{"compound": "Pb3Ge13", "space_group": "No. 156", "system": "at a pressure of 1 GPa", "method": "DFT-PBE", "volume per atom [A^3/atom]": 26.7}
{"compound": "Pb2NBr", "space_group": "No. 166", "method": "PET-MAD-S 1.6 (machine-learned potential)", "Hill shear modulus [GPa]": 20.82, "Young's modulus (Voigt–Reuss–Hill average) [GPa]": 55.56, "elastic tensor component C11 [GPa]": 76.96, "elastic tensor component C12 [GPa]": 44.95, "elastic tensor component C13 [GPa]": 39.30, "elastic tensor component C33 [GPa]": 104.3}
{"compound": "TiSn2S3Se3", "system": "free-standing 2D crystal, uniaxial strain of -0.5% parallel to the shortest primitive vector", "method": "DFT-HSE06", "remark": "doubtful", "ionization potential (IP) [eV]": 6.58}
{"compound": "TiSiN2O", "space_group": "No. 8", "method": "DFT-HSE06", "calculated direct gap Eg,dir [eV]": 3.390}
{"compound": "V3B2", "space_group": "P4/mbm", "method": "DFT-r2SCAN", "length of lattice vector a [angstrom]": 5.706, "c-axis length [angstrom]": 3.011, "density ρ [g cm⁻³]": 5.911, "average nearest-neighbor distance [angstrom]": 2.083, "shortest center-to-vertex distance in the B coordination polyhedron [angstrom]": 1.787, "longest B–neighbour distance in the first coordination sphere [angstrom]": 1.787, "experiment": "a = 5.746, c = 3.032 Å, density 5.6 g/cm³ (U3Si2 type)"}
{"compound": "HfSi4C5", "space_group": "No. 156", "system": "cell parameters taken from GeSi4C5", "method": "PBE0", "calculated direct gap Eg,dir [eV]": 2.357}
{"compound": "Ti4Ni4GeSi3", "space_group": "No. 6", "system": "[010], [001] shear strain component = +2.25%", "method": "DFT (LDA)", "DOS near EF (about ±0.4 eV) [states/eV per atom]": 0.504, "E_strained − E_unstrained [meV/atom]": 2.347, "shear stress component [GPa]": 2.666}
{"compound": "Mo6AlGe", "space_group": "Pm-3", "method": "DFT (LDA)", "volume per atom [A^3/atom]": 14.5}
{"compound": "Ni3Cu3Sn2", "space_group": "No. 6", "system": "-3% [100] uniaxial strain", "method": "DFT-PBE", "volume per atom [A^3/atom]": 13.6}
{"compound": "Sc2V2PtCu", "space_group": "No. 123", "method": "DFT-PBEsol", "length of lattice vector a [angstrom]": 3.059, "c-axis length [angstrom]": 10.23, "density ρ [g cm⁻³]": 7.812, "average nearest-neighbor distance [angstrom]": 2.713, "shortest center-to-vertex distance in the Cu coordination polyhedron [angstrom]": 2.792, "longest Cu–neighbour distance in the first coordination sphere [angstrom]": 3.059}
{"compound": "InGa3S4", "space_group": "P3m1", "method": "DFT (LDA)", "volume per atom [A^3/atom]": 21.5}
{"compound": "Al4PAs3", "space_group": "No. 25", "method": "PBE0@PBE", "calculated electronic band gap [eV]": 2.60}
{"compound": "WMoO6", "space_group": "P4mm", "system": "-1% biaxial strain in the (001) plane", "method": "HSE06@PBE", "calculated direct gap Eg,dir [eV]": 1.807}
{"compound": "bct tin", "space_group": "No. 139", "method": "r2SCAN+SOC", "calculated electronic band gap [eV]": 0.00, "experiment": "Sn (α): band gap 0.0 eV (0 K, direct)"}
{"compound": "TiSiO4 (titanium orthosilicate)", "space_group": "No. 216", "method": "WC", "volume per atom [A^3/atom]": 20.5}
{"compound": "ZrTi2VO8", "space_group": "No. 8", "method": "DFT-PBEsol", "largest local magnetic moment (spin contribution) [μB]": 0.893}
{"compound": "Ti2MoCN2", "space_group": "P3m1", "method": "PET-MAD-S 1.6 (machine-learned potential)", "Hill shear modulus [GPa]": 126.6, "Young's modulus (Voigt–Reuss–Hill average) [GPa]": 328.2, "elastic tensor component C11 [GPa]": 429.8, "elastic tensor component C12 [GPa]": 177.8, "elastic tensor component C13 [GPa]": 197.7, "elastic tensor component C33 [GPa]": 412.4}
{"compound": "CsCaBr2I", "space_group": "Pmma", "method": "AM05", "volume per atom [A^3/atom]": 39.2}
{"compound": "YAuOTe", "space_group": "No. 156", "method": "MACE-MPA-0 (machine-learned potential)", "elastic tensor component C11 [GPa]": 74.44, "elastic tensor component C12 [GPa]": 58.55, "elastic tensor component C13 [GPa]": 29.13, "elastic tensor component C33 [GPa]": 81.96, "elastic tensor component C44 [GPa]": -154.8}
{"compound": "V2HfTa2C5", "space_group": "Immm", "method": "SCAN", "remark": "doubtful: the k-mesh, or the interpolation on it, may be too coarse", "DOS near EF (about ±0.2 eV) [states/eV per atom]": 0.360}
{"compound": "YGa2N3", "space_group": "No. 11", "method": "PET-OMat-S (machine-learned potential)", "lowest Γ-point phonon frequency excluding acoustic modes (imaginary reported as negative) [cm⁻¹]": -95.44}
{"compound": "Sc2Al3BN6", "space_group": "No. 156", "method": "DFT-PBE", "me* [m₀]": 0.69}
{"compound": "SnSb2S2Te2", "system": "free-standing 2D crystal, ε_biax = +0.5% in plane", "method": "revPBE", "remark": "doubtful", "EA [eV]": 4.17}
{"compound": "La2TiVO6", "space_group": "No. 123", "method": "DFT-PBE", "length of lattice vector a [angstrom]": 3.937, "c-axis length [angstrom]": 7.857, "density ρ [g cm⁻³]": 6.446, "average nearest-neighbor distance [angstrom]": 2.121}